Simulation summary

DFT (LDA) run on TiCo2Si in Fm-3m (remark: without LO-TO splitting) finished: highest optical phonon frequency at Γ = 334 cm⁻¹
DFT-PBEsol run on orthorhombic PbCdGeO4 in No. 26, (100)-plane biaxial strain: -0.8% finished: lowest optical phonon frequency at Γ (imaginary shown as negative) = 55.53 cm⁻¹